{"compound": "Cd4ZnSe2S3", "space_group": "P1", "method": "HSE", "E_mix (ref. Cd4ZnS5 and Cd4ZnSe5, both I-4) [meV per atom]": 3.909}